hybrid DFT (HSE06) run on ZnCd4SSe4 (space group Imm2), +1.5% shear strain between [100] and [010] finished: average nearest-neighbour interatomic distance = 2.578 Å, shortest bond length from Cd to its first coordination sphere = 2.563 Å, longest Cd bond length in the first coordination shell = 2.647 Å